According to TASK, B3P2Sb [P3m1, trigonal] has a calculated energy band gap of 0.48 eV. At the r²SCAN+D3(BJ) level, ZrTi3Si2Ge2 [Pm] shows a calculated energy band gap of 0.00 eV. At the HISS level, Sc2ZrIn [P4/mmm, tetragonal] shows a calculated energy band gap of 0.00 eV. According to hybrid DFT (HSE06), BaSrAgAuO4 [P-1, triclinic] has a calculated energy band gap of 2.05 eV. According to HSE12, CoAl2 [P4/mmm, tetragonal] has a calculated energy band gap of 0.00 eV. At the vdW-DF-cx level, AlN (aluminum nitride) [R3m, rhombohedral] (uniaxially strained by +0.8% along [0001]) shows a calculated energy band gap of 3.82 eV. When AlN (phase not stated) is measured, the band gap is 6.0 eV (gate dielectric). At the WC level, YSc2Al3N6 [P-3m1, trigonal] shows a calculated energy band gap of 0.00 eV. According to DFT-PBEsol, Ag2Ga2GeO6 [C2/m, monoclinic] (at a pressure of 12 GPa) has a calculated energy band gap of 1.07 eV. According to rMS-RPBEl, CsNaC2 [Pmmn, orthorhombic] has a calculated energy band gap of 4.15 eV. According to r²SCAN0, MgAgCl3 [R-3, rhombohedral] (+4.5% isotropic strain within the (0001) plane) has a calculated energy band gap of 5.67 eV. According to evGW@r²SCAN, Rb2SbF5 (rubidium pentafluoroantimonate) [Cmcm, orthorhombic] has a calculated energy band gap of 8.58 eV. According to DFT (LDA), RbLi2O3 [Imm2, orthorhombic] has a calculated energy band gap of 2.01 eV. According to rSCAN, Ba2SrB2O6 [R-3m, rhombohedral] has a calculated energy band gap of 4.10 eV. At the rev-vdW-DF2 level, YLuCuO2 [I4mm, tetragonal] shows a calculated energy band gap of 0.00 eV. According to optB88-vdW, BaPd2Ge [R-3m, rhombohedral] has a calculated energy band gap of 0.00 eV. At the revTPSS level, HfNi2Si2 [I4/mmm, tetragonal] (uniaxially strained by -2% along [001]) shows a calculated energy band gap of 0.00 eV. According to AM05, Ni3Sb [Pm-3m] has a calculated energy band gap of 0.00 eV. At the hybrid DFT (HSE06) level, Nb2Pt [I4/mcm, tetragonal] (-1.6% isotropic strain within the (001) plane) shows a calculated energy band gap of 0.00 eV. Experiment gives unstrained Nb2Pt (P42/mnm) a band gap of 0 eV (a metal, no gap). According to r²SCANh, Mg2Pb2SeTe3 [P-4m2] has a calculated energy band gap of 1.69 eV. At the hybrid DFT (HSE06) level, Al3AsSb2 [P-3m1, trigonal] shows a calculated energy band gap of 0.00 eV. According to HISS, Pd2ZnAl [Fm-3m] has a calculated energy band gap of 0.00 eV. At the WC level, SrSnN2O8 [C2/m, monoclinic] shows a calculated energy band gap of 2.79 eV. At the hybrid DFT (HSE06) level, SiN2 [Pa-3] (-2.4% biaxial strain in the (001) plane) shows a calculated energy band gap of 6.98 eV. At the hybrid DFT (HSE06) level, Zr2CN4 [P-3m1, trigonal] shows a calculated energy band gap of 3.05 eV.